Simulation summary

Formula & Symmetry & Case & Method & Remark & Result \\
\hline
Sn3AuBa & #107 & (1 0 0) facet, d_slab = 7.5 Å & DFT-LDA & - & calculated energy band gap 0.00 eV \\
AlCuPt2 & #123 & indium at the copper position, doped with 25% indium & HSE06 hybrid DFT & - & N(E) within ~0.4 eV of EF 0.183 states/eV per atom \\
Ga3ZnAu4Ba2 & #21 & lead at the gallium position (4-fold site), sublattice concentration 1/9 & r2SCAN+rVV10 & - & N(E) within ~0.4 eV of EF 0.477 states/eV per atom \\
ZnAu2Mg3 & #123 & neutral missing gold atom, 24-atom supercell, referenced to the pure elements & r2SCAN meta-GGA & - & ΔEf 1.32 eV \\
PdRhBaSb2 & #129 & (1 0 0) facet, d_slab = 9.4 Å & r2SCAN+D3(BJ)+SOC & - & N(E) within ~0.2 eV of EF 0.676 states/eV per atom \\
Co3V & #221 & - & HSE06 hybrid DFT & doubtful: it includes the strain energy of another functional's geometry & ΔHf 0.35 eV/atom \\
Mo2P3 & #187 & arsenic at the phosphorus position (6-fold site), sublattice concentration 1/21 & DFT-LDA & doubtful: it includes the strain energy of another functional's geometry & ΔE_sub 1.01 eV \\
SrAgCu2Sb2 & P-3m1 & (10-10) surface, 11.4 Å film & r2SCAN+SOC & doubtful: it includes the strain energy of another functional's geometry & surface formation energy 0.75 J/m2 \\
LuLiS2 & #141 & - & PET-OMAD-S (machine-learned potential) & - & Hill shear modulus 28.62 GPa; modulus of elasticity (Hill average) 74.11 GPa; second-order elastic constant C11 136.0 GPa; second-order elastic constant C12 31.86 GPa; second-order elastic constant C13 32.34 GPa; second-order elastic constant C33 87.50 GPa \\
pyrite-type CdSe2 & - & - & WC & doubtful: it includes the strain energy of another functional's geometry & ΔHf -0.32 eV/atom \\
chalcopyrite SnCdAs2 & - & indium at the cadmium position, doped with 25% indium & DFT-LDA & - & calculated energy gap between occupied and unoccupied states 0.000 eV \\
LaCuO3 & R-3c & - & MS0 & - & N(E) within ~0.4 eV of EF 0.228 states/eV per atom \\